With DFT-LDA, we obtain for Cd10Hg2SeSTe10 [P1] (remark: doubtful: it includes the strain energy of another functional's geometry) an energy of mixing from Cd5HgSeTe5 and Cd5HgSTe5 in the Cm structure of -0.132 meV/atom.